Simulation summary

When rock-salt AlN doped with 8.33 at.% Sb (cation basis) (fully relaxed Al44Sb4N48 supercell, one special quasi-random structure) is calculated with DFT-LDA (remark: the same calculation in HSE06 missed its lab check), the calculated band gap (counting any defect levels) is 1.74 eV. When the reaction Ni(CH2CHCH2)2* → Ni(CH2CHCH2)(CH2CHCH)* + H* on Ni-terminated δ-Ni2Si(100) (axes b < a < c) precovered with 2.9 CH2CHCH2 per nm² (1.05 nm² cell) is calculated with RPBE//rev-vdW-DF2 (remark: the layer rearranges into a higher form than its reference, and a lower one may exist), the energy of the transition state relative to the gas-phase reactant is 2.38 eV. We ran r2SCAN+rVV10//rev-vdW-DF2 on Ru(Me-amd)2(CO)2 adsorbed on Ru(10-15) precovered with 5.9 Si per nm² (1.69 nm² cell, Me-amd: N,N'-dimethylacetamidinate) (remark: the same calculation in rev-vdW-DF2 missed its lab check on clean surfaces; an adsorbed state may be short-lived) and found that its adsorption energy (negative if bound) is -3.15 eV. We ran r²SCAN on an isolated [100] nanowire with a diameter of 0.64 nm, made of palladium monosilicide (PdSi) [Pnma] (12 atoms per unit cell, composition Pd6Si6) (remark: not checked against measurements) and found that its excess energy over the bulk crystal (0 K) is 0.825 eV/atom and its excess energy per nominal surface area (0 K) is 1.42 J/m². When the gas-phase abstraction Co(N,N,N',N'-tetramethylethylenediamine)Cl2 + O → Co(CH3N(CH2)CH2CH2N(CH3)CH3)Cl2 + OH (tmeda: tetramethylethylenediamine) is calculated with PW6B95-D3(BJ)//ωB97X-D3(BJ) (remark: the same calculation in ωB97M-V missed its lab check on activation energies; spin-contaminated; a far lower saddle may exist), the activation enthalpy at 298 K (from separated reactants, doublet path) is -58.1 kJ/mol. When the reaction Ru(chd)(CO)3* → Ru(CO)3* + chd* on Al-terminated RuAl(100) precovered with 1.9 CH3CH(CH2)CH3 per nm² (1.61 nm² cell, chd: 1,3-cyclohexadiene) is calculated with harmonic transition-state theory on r2SCAN+rVV10//rev-vdW-DF2 (remark: the same calculation in rev-vdW-DF2 missed its lab check on clean surfaces' barriers; a lower path may have been missed; any barrier to entering the layer is left out; DFT didn't follow the whole path; may be too fast, as any rise to the separated fragments isn't counted), the log10 of the reaction probability per collision from the gas (300 °C, if the layer doesn't block it) is -0.4. We ran rev-vdW-DF2//r2SCAN+rVV10 on the reaction Al(TMEDA)* + 3 F* → Al vacancy + AlF3(TMEDA)(g) (TMEDA = tetramethylethylenediamine) at a top Al atom (originally bonded to 6 F) on sixfold-coordinated site on the α-AlF3 (01-12) surface (lateral cell area of 1.92 nm²) (remark: not checked against measurements) and found that its desorption energy of the etch product is 5.32 eV. When the transition state of the gas-phase ligand exchange Sc(N(CH3)2)3 + Si2H6 → ScH(N(CH3)2)2 + CH3N(CH3)SiH2SiH3 (on the singlet potential energy surface) is calculated with ωB97X-D3(BJ), the Sc-N distance (breaking bond) is 2.08 Å, the Sc-N Mayer bond order (breaking bond) is 0.58, the Si-H distance (breaking bond) is 1.54 Å, the Si-H Mayer bond order (breaking bond) is 0.67, the Sc-H distance (forming bond) is 2.11 Å and the Sc-H Mayer bond order (forming bond) is 0.27. We ran LDA on PBEsol geometries on randomly distributed Ge_Rh substitutional defects in metallic rhodium (Rh) [Fm-3m] (2.9 defects per 100 lattice sites) and found that its density of states at the Fermi level is 1.2 states/(eV atom). When the reaction Br(g) → Br(surface) on Pd(111) + 11.4 Br/nm² (adsorbed on the bare surface) (lateral cell area of 0.79 nm²) is calculated with r2SCAN+rVV10 (remark: this method missed its lab check; a rebuilt layer, which a real surface needn't reach; its electronic state is in doubt; r2SCAN+rVV10's magnetism here may be an artefact), the mean reaction energy (from zero up to this coverage) is -2.51 eV. We ran HSE on the (F_N–Fe_Ga) defect complex in wurtzite gallium(III) nitride [P63mc] (charge +2, spin 5/2, about Cs symmetry, nucleus: Fe with 3 N at 1.91 to 1.92 Å and 1 F at 2.10 Å, part of the defect and with the most spin) (remark: transition-metal guests' couplings missed their lab check; the orbital term is left out, and may be large) and found that its principal ⁵⁷Fe hyperfine value (smallest in size) is -7.72 MHz, its principal ⁵⁷Fe hyperfine value (middle in size) is -7.81 MHz, its principal ⁵⁷Fe hyperfine value (largest in size) is -8.33 MHz and its core-polarization part of the isotropic ⁵⁷Fe hyperfine coupling is -27.2 MHz. When the etch step (*Ge)2GeF2 + Cl(g) → (*Ge)GeClF2 + *Ge• (Cl• breaking the Ge-Ge back bond; once the site has reacted with 1 F2) on mono-F-terminated Ge(100)-(2×1) (one F bonded to each dimer atom) (lateral cell area of 1.28 nm²) is calculated with r2SCAN+rVV10 (remark: this method missed its lab check on barriers; no saddle was found; semilocal DFT tends to lower or remove radicals' barriers), the activation barrier (from the start of the path) is 0.00 eV. We ran HSE on vacant O site near the boundary between non-crystalline La2O3 and non-crystalline SiO2 (4.0 Å from interface 2 in a-La2O3, coordinated by 4 La) (remark: one site in one model; this method missed its lab check) and found that its isotropic La-139 hyperfine coupling of the atom with the most spin (charge state -2) is 124.5 MHz. We ran optB88-vdW//rev-vdW-DF2 on the reaction 1/2 [ScI3]2(g) + 5/2 SiH4(g) → ScSi(s) + 3/2 SiI2(g) + 5 H2(g) (remark: this method missed its lab check, putting depositions too far uphill) and found that its electronic reaction energy is 3.16 eV, its reaction free energy with each gas at 1 bar (200 °C) is 0.94 eV, its reaction free energy with each gas at 1 bar (300 °C) is 0.53 eV and its reaction free energy with each gas at 1 bar (400 °C) is 0.10 eV. We ran HSE06 (relaxed in HSE06) on interstitial F in amorphous InGaZnO4 of low density (5.53 g/cm³) (at a site where it rests at charge -1 as a fluoride ion, with F bonded to Zn at 2.00 Å, In at 2.06 Å, Fermi level at the conduction band minimum, against ½F2) (remark: a learned potential made the glass; not checked against measurements; one site in one model) and found that its formation energy (charge -1) is -3.92 eV. When the (Mg_Si–Sc_Si) defect complex in 4H-silicon carbide [P63mc] (most stable configuration of each charge state) is calculated with r²SCAN (remark: the spin is unsure; not checked against measurements), the relaxation volume (charge +1, Fermi level at the valence band top) is 16.8 Å³, the relaxation volume (charge +1, Fermi level at the conduction band bottom) is 17.1 Å³, the slope of the formation energy with tensile biaxial strain in the (001) plane (charge +1, Fermi level at the valence band top) is -533 meV/%, the slope of the formation energy with tensile strain under uniaxial stress along [100] (charge +1, Fermi level at the valence band top, minimum over orientations) is -218 meV/% and the slope of the formation energy with tensile strain under uniaxial stress along [100] (charge +1, Fermi level at the valence band top, maximum over orientations) is -211 meV/%. When an Au_Al center in ordered AlSb0.5As0.5 [P-4m2] (ordered alloy) is calculated with HSE, the zero phonon line (hole capture at charge -1) is 0.71 eV, the relaxation energy (hole capture at charge -1) is 0.12 eV, the mean phonon energy (hole capture at charge -1) is 34 meV, the lower bound on the Huang Rhys factor (hole capture at charge -1) is 3.7, the classical barrier to nonradiative capture (hole capture at charge -1) is 0.69 eV and the emission peak if radiative (hole capture at charge -1) is 0.59 eV. When a Zn atom (neighbours O at 1.94, 1.95 and 1.97 Å; H at 1.69 Å; nearest metal Zn at 2.88 Å; 1.69 Å from the defect) at an O vacancy holding one H (charge +1; as H on metal; the missing O was bonded to 2 In and 2 Zn; nearest metals Zn at 2.0 Å, In at 2.1 Å, Zn at 2.1 Å, In at 2.5 Å and Zn at 2.9 Å) in amorphous In-Zn oxide (In:Zn = 1:2) is calculated with r²SCAN (remark: not checked against measurements; a learned potential made the glass; without the cell's charged background, about 0.2 eV higher per unit of positive charge; with the core hole its sign may differ), the initial-state Zn 1s binding-energy shift (relative to its element's mean in the defect-free film) is 0.63 eV and the initial-state Zn 1s binding-energy shift (relative to the same atom without the defect) is 0.62 eV. When the aqueous cleavage of the Si-O bond of SiF3-OAl(OH)3⁻ (a cluster model of a silicate of Al) by HF with H3O⁺ (explicit solvation by 3 extra waters, 1 molar etchant in preassociated form, associative channel) is calculated with LC-ωPBE-D3(BJ)/SMD//B3LYP-D4 (remark: this method missed its lab check; includes the metal's uptake of water; the metal may hold too few waters; forms with a further bridge, which can be much lower, were left out), the Gibbs energy of the reactant complex relative to the separated reactants (25 °C) is -39.0 kJ/mol, the Gibbs energy of the first transition state relative to the separated reactants (Si-F forms, 25 °C) is -21.2 kJ/mol, the Gibbs energy of the first intermediate relative to the separated reactants (adduct, 25 °C) is -47.8 kJ/mol, the Gibbs energy of the second transition state relative to the separated reactants (H transfer, 25 °C) is -25.2 kJ/mol, the Gibbs energy of the second intermediate relative to the separated reactants (adduct, 25 °C) is -31.5 kJ/mol and the Gibbs energy of the third transition state relative to the separated reactants (Si-O forms, 25 °C) is -15.9 kJ/mol. We ran transition-state theory on HSE06-D3(BJ)//r2SCAN+rVV10 on the reaction Si-H* + B(OEt)3 → Si-B(OEt)2* + EtOH (ligand exchange on a hydrogen-ended surface) on H/Si(100)-(2×1) with one H at each end of every dimer (periodic cell with a 1.18 nm² cross section) (remark: not checked against measurements) and found that its log10 of the rate constant of crossing the barrier in s⁻¹ (from the adsorbed state, 100 °C) is -12.3, its log10 of the rate constant of crossing the barrier in s⁻¹ (from the adsorbed state, 200 °C) is -6.9, its log10 of the rate constant of crossing the barrier in s⁻¹ (from the adsorbed state, 300 °C) is -3.4 and its log10 of the rate constant of crossing the barrier in s⁻¹ (from the adsorbed state, 400 °C) is -1.0. When a Ga atom (neighbours O at 1.84, 1.88 and 1.88 Å; H at 1.54 Å; nearest metal Ga at 2.96 Å; 1.54 Å from the defect) at an O vacancy holding one H (charge -1; as H on metal; the missing O was bonded to 1 In and 2 Ga; nearest metals Ga at 1.7 Å, In at 1.8 Å, Ga at 2.1 Å, Ga at 3.0 Å and Ga at 3.5 Å) in amorphous In-Ga-Zn-O (In:Ga:Zn = 2:3:1) is calculated with HSE06 ΔSCF on r2SCAN geometries (remark: not checked against measurements; a learned potential made the glass; the structure isn't a minimum in HSE06; metals trap two of the electrons, and in HSE06 such forms are almost never as stable as charge +1; includes a lasting rearrangement of the glass; without the cell's charged background, about 0.2 eV higher per unit of positive charge), the core-level Ga 2p binding-energy shift (relative to its element's mean in the defect-free film) is 0.18 eV. We ran LAK on r2SCAN geometries on a Zn atom (bonded to 3 O and 1 H; to 3 O without the defect; 1.66 Å from the defect) at interstitial H (charge -1; as H on metal; nearest metals Zn at 1.6 Å, Zn at 1.7 Å, Zn at 2.4 Å, Zn at 2.5 Å and In at 3.1 Å) in In-Zn-O in the amorphous phase (In:Zn at. ratio 1:5) (remark: such values missed their lab check; a learned potential made the glass; usually not the lowest form at this charge) and found that its quadrupole coupling C_Q of ⁶⁷Zn is 30.1 MHz. We ran DD-r2SCAN on Si on Zr's site next to Ta on Zr's site in monoclinic ZrO2 [P21/c] (in its lowest form at each charge) (remark: not checked against measurements) and found that its relaxation volume (charge -1, Fermi level at the valence band top) is 6.5 Å³, its relaxation volume (charge -1, Fermi level at the conduction band bottom) is 6.2 Å³, its slope of the formation energy with tensile biaxial strain in the (001) plane (charge -1, Fermi level at the valence band top) is 39 meV/% and its slope of the formation energy with tensile strain under uniaxial stress along [100] (charge -1, Fermi level at the valence band top) is -127 meV/%. We ran r2SCAN+rVV10 with HSE06 band edges on interstitial P in zinc-blende CdTe [F-43m] (in the growth that favours it most, with chemical potentials relative to the elements of 0 eV for P) (remark: a lower state may be missing; not checked against measurements) and found that its formation energy with Fermi level at valence band top (charge +3) is 1.80 eV, its formation energy with Fermi level at valence band top (charge +2) is 1.75 eV, its formation energy with Fermi level at valence band top (charge +1) is 1.78 eV, its formation energy with Fermi level at valence band top (charge 0) is 2.63 eV, its formation energy with Fermi level at valence band top (charge -1) is 3.74 eV and its formation energy with Fermi level in mid gap is 2.56 eV. When a shorted capacitor of tetragonal (P4mm) BaTiO3 (001) on SrO-ended SrRuO3(001) and under TiN(001) (17 cation planes thick, ending in TiO2, cubic perovskite SrRuO3 and rock-salt TiN strained to fit the film, abrupt single-domain model, polarized away from the top interface, reached by spontaneous reversal from the opposite polarity, planes counted from the interface that the polarization points away from) is calculated with r2SCAN+rVV10 (remark: not checked against measurements; the top electrode is strained by up to 6.1%), the out-of-plane polar cation-anion offset in cation plane 13 is 0.15 Å, the out-of-plane polar cation-anion offset in cation plane 14 is 0.13 Å, the out-of-plane polar cation-anion offset in cation plane 15 is 0.14 Å, the out-of-plane polar cation-anion offset in cation plane 16 is 0.14 Å and the out-of-plane polar cation-anion offset in cation plane 17 is 0.11 Å. We ran r²SCAN on the (N_O–Y_Hf) defect complex in o-hafnium dioxide [Pca21] (charge +1, at a 3-fold site of O, C1 symmetry, atom: the defect's N, with 1 O, 2 Hf and 1 Y as neighbours) and found that its on-site force constant (stiffest axis, with all other atoms held) is 34.5 eV/Å², its on-site force constant (middle axis, with all other atoms held) is 17.5 eV/Å² and its on-site force constant (softest axis, with all other atoms held) is 6.30 eV/Å². We ran r2SCAN+rVV10 with HSE06 band edges on a Si_Te center in rhombohedral bismuth(III) telluride [R-3m] (site 6c, coordination 3 Bi + 2 Te, d_mean = 3.36 Å) (remark: a further charge may be stable; a charge may not be stable; this method missed its lab check) and found that its highest stable charge is 4 e. When Si-doped cubic BN (F-43m) with 1.56% of the N sites substituted (1.3×10²¹ cm⁻³) (ordered neutral dopants, r2SCAN lattice parameters of the pristine host, site symmetry 3m, spin-orbit coupling neglected) is calculated with TASK on r2SCAN geometries (remark: not checked against measurements; another form is close in energy, and other methods may prefer it), the calculated mean energy of the lowest minority-spin impurity band in the gap (above the valence band edge) is 1.81 eV, the calculated bottom of the lowest minority-spin impurity band in the gap (above the valence band edge) is 1.61 eV, the calculated top of the lowest minority-spin impurity band in the gap (above the valence band edge) is 2.04 eV, the filling of the lowest minority-spin impurity band in the gap is 100 %, the share on Si of the lowest minority-spin impurity band in the gap is 27 % and the share on Si's neighbors of the lowest minority-spin impurity band in the gap is 32 %. We ran r²SCAN on a Zn atom (bonded to 3 O; to 4 O without the defect; 2.65 Å from the defect) at an O vacancy holding two H (charge 0; as two H on metals; the missing O was bonded to 2 In and 1 Zn; nearest metals Zn at 2.0 Å, In at 2.1 Å, Zn at 2.9 Å, In at 3.1 Å and Zn at 3.4 Å) in amorphous In-Ga-Zn-O (In:Ga:Zn = 2:1:2) (remark: such values missed their lab check; a learned potential made the glass; includes a lasting rearrangement of the glass) and found that its quadrupole coupling C_Q of ⁶⁷Zn is 46.3 MHz and its field-gradient asymmetry η is 0.77. When an otherwise bare In2O3(111) slab in the bixbyite structure carrying 5.1 adsorbed HBr per nm² (lateral cell area of 1.78 nm²) is calculated with r2SCAN+rVV10 (remark: a rebuilt layer, which a real surface needn't reach; from a provisional projection), the mean ICOHP of the intact back bonds to In before the modification (lifted surface O bonded to 1 H of the added atoms) is -4.16 eV and the mean ICOHP of the intact back bonds to In after the modification (lifted surface O bonded to 1 H of the added atoms) is -3.46 eV. When the reaction O-H* + O-Fe(C5H5)* → (O)2Fe* + CpH (later ligand exchange; following O-H* + FeCp2 → O-Fe(C5H5)* + CpH; the grafted Fe is bonded to one O and one OH of the surface) on a-SiO2 surface, OH coverage 4.1 nm⁻² (1.45 nm² slab cell) is calculated with r2SCAN+rVV10 (remark: may be largely strain; one patch of a glass that a learned potential made), the length of the new Fe-O bond in the product is 1.83 Å. We ran r²SCAN on Zn2SnO4 (P4122) with Ge on 3.12% of the Zn sites (7.7×10²⁰ cm⁻³) (periodic array of neutral dopants, site beside 6 O, at the undoped r2SCAN lattice, site symmetry 2, no spin-orbit coupling) (remark: the same calculation in HSE06 missed its lab check; another form is close in energy, and other methods may prefer it) and found that its rise of the absorption edge (undoped host with as many electrons in rigid bands) is 1.375 eV, its optical effective mass (undoped host with as many electrons in rigid bands) is 0.471 m_e and its unscreened plasma energy (undoped host with as many electrons in rigid bands) is 2.13 eV.